{"formula": "monoclinic HfO2", "sg": "P21/c", "case": "Ba on Hf's site next to Sc on Hf's site", "xc": "hybrid DFT (HSE06)", "remark": "the host may rearrange around Ba_Hf–Sc_Hf(0); the host may rearrange around Ba_Hf–Sc_Hf(-1)", "acceptor ionization energy (0/−) [eV]": 0.83, "(0/−) charge transition level below the CBM [eV]": 4.85}
{"formula": "Ti4ZrPb5O15", "sg": "Cmm2", "case": "Zr vacancy (V_Zr)", "xc": "r2SCAN with HSE06 band edges", "remark": "further charges may be stable", "(3+/0) charge transition level above the VBM [eV]": 0.28, "(3+/0) charge transition level below the CBM [eV]": 2.93, "(0/4−) charge transition level above the VBM [eV]": 0.51, "(0/4−) charge transition level below the CBM [eV]": 2.69}
{"formula": "monoclinic ZrO2", "sg": "P21/c", "case": "F on O's site next to Nb on Zr's site", "xc": "PBE0", "(2+/+) charge transition level above the VBM [eV]": 3.86, "(+/0) charge transition level above the VBM [eV]": 4.47}
{"formula": "bixbyite In2O3", "sg": "Ia-3", "case": "Mo on the In site paired with F at an interstitial site (Mo_In–F_i)", "xc": "PBE0", "(+/0) charge transition level above the VBM [eV]": 2.93}
{"formula": "CaSc2O4", "sg": "Cmcm", "case": "Ca vacancy", "xc": "r2SCAN with HSE06 band edges", "(+/0) charge transition level above the VBM [eV]": 0.87, "donor ionization energy (+/0) [eV]": 3.62, "(−/2−) charge transition level above the VBM [eV]": 1.38, "(−/2−) charge transition level below the CBM [eV]": 3.11}
{"formula": "Dy3AgGeS7", "sg": "P63", "case": "Fe on Dy's site", "xc": "DD-RSH-CAM", "remark": "4f levels left out", "(2+/0) charge transition level above the VBM [eV]": 0.35, "(2+/0) charge transition level below the CBM [eV]": 2.80, "acceptor ionization energy (0/−) [eV]": 0.60, "(0/−) charge transition level below the CBM [eV]": 2.55}
{"formula": "GaGeO3", "sg": "P-31m", "case": "O vacancy (V_O)", "xc": "hybrid DFT (HSE06)", "(2+/+) charge transition level above the VBM [eV]": 1.58, "(2+/+) charge transition level below the CBM [eV]": 2.35, "(+/0) charge transition level above the VBM [eV]": 1.71, "donor ionization energy (+/0) [eV]": 2.22}
{"formula": "zinc-blende CdS", "sg": "F-43m", "case": "F on S's site", "xc": "r2SCAN with HSE06 band edges", "remark": "further charges may be stable", "(+/0) charge transition level above the VBM [eV]": 2.08, "donor ionization energy (+/0) [eV]": 0.03, "experimental value": "CdS (P63mc): defect level below the conduction band 35.1 meV (for F, donor, S site)"}